Computed values

an extra O atom in amorphous Ni50Zr50, mean over cells, without zero-point energy by RPBE on rescaled r2SCAN geometries (remark: not checked against measurements; a site's energy may be too low, if the glass itself settled; a most stable site has a host atom moved to another place, and a lower one may have been missed; a learned potential made the glass) => absorption energy per atom at the most stable site relative to triplet-state O2 gas -4.49 eV
wet-chemical oxidation of the Ge-Si bond in native-oxide-capped SiGe (Ge(OSiH3)2(SiH3)-SiH3 cluster) by aqueous H2O2, with 3 extra water molecules treated explicitly, 1 mol L⁻¹ etchant, oxidation via a multistep mechanism by r2SCAN-D4/SMD//B3LYP-D4 (remark: this method missed its lab check) => G(INT1) − G(separated reactants) at 25 °C with the bond intact 67.5 kJ mol⁻¹, relative Gibbs free energy of intermediate 2 at 25 °C (bond broken and not replaced, separated reactants = 0) 50.2 kJ mol⁻¹, Gibbs energy of the third transition state relative to the separated reactants (Ge-O forms, O-O breaks and 2 H transfers, 25 °C) 73.8 kJ/mol
AsGa, vacancy-beryllium pair (V_As–Be_Ga), μ_tot(q = 0) = 0 μB, μ_tot(q = -1) = 1 μB, q = 0 in a metastable atomic configuration by DD-r2SCAN (remark: one charge is never the lowest (negative U); other motions may carry the capture; such barriers missed their lab check, and real ones can be far lower) => Marcus hole-capture barrier, q = -1 0.21 eV
wurtzite GaN in P63mc, Fe on Ga's site next to interstitial N, charge 0, spin 2, about Cs symmetry, nucleus: Ga with 4 N at 1.94 to 1.96 Å, 3.18 Å from the atom with the most spin by DD-PBE0 on HSE06 geometries => ⁶⁹Ga quadrupole coupling constant -6.70 MHz, ∫(ρ↑ − ρ↓) dV over the atom's Voronoi cell 0.002 electrons
alpha-quartz GeO2, nitrogen-nitrogen pair (N_O–N_O), charge +1, spin 1/2, about C1 symmetry, nucleus: N with 1 N at 1.35 Å and 2 Ge at 1.92 to 1.96 Å, part of the defect, 1.35 Å from the atom with the most spin by DFT-HSE06 => p contribution to the site's PAW-sphere spin magnetisation 0.295 electrons
α-cristobalite SiO2(101) with 4.9 single silanols per nm², band of the rock of CH3 bonded to C (mixed with the rock of CH2 bonded to C and N; the 4th highest in wavenumber of 7 such; 3 modes per cell) at the reacting site after the step O-H* + Hf(NEt2)4 → O-Hf(NEt2)3* + HNEt2, 1.6 nm² cell by rev-vdW-DF2 (remark: such values missed their lab check in r2SCAN+rVV10; the product may have lower forms) => intensity-weighted band center in the harmonic approximation 760 cm-1
amorphous InGaO_x (In/Ga = 3/1), O atom (neighbours In at 1.99 Å (which has 4 O), In at 2.08 Å (6 O), In at 2.11 Å (4 O); 3.26 Å from the defect) at an O vacancy with one H 3.2 Å away (charge -1; as H on metal; the missing O was bonded to 4 In; the metals nearest to the vacant site are In at 1.8 Å, In at 1.8 Å, In at 2.4 Å, In at 3.8 Å and In at 3.8 Å) by DFT-r2SCAN (remark: such values missed their lab check; a learned potential made the glass; metals trap two of the electrons, and in HSE06 such forms are almost never as stable as charge +1) => C_Q(¹⁷O) 4.71 MHz, EFG tensor asymmetry 0.38
amorphous InZnO_x (In/Zn = 1/5), Zn atom (bonded to 4 O; 3.67 Å from the defect) at interstitial H (charge -1; as H on metal; nearest metals Zn at 1.7 Å, Zn at 1.7 Å, Zn at 2.6 Å, In at 2.6 Å and In at 3.3 Å) by LAK on r2SCAN geometries (remark: such values missed their lab check; a learned potential made the glass; usually not the lowest form at this charge) => ⁶⁷Zn quadrupolar coupling constant C_Q -22.9 MHz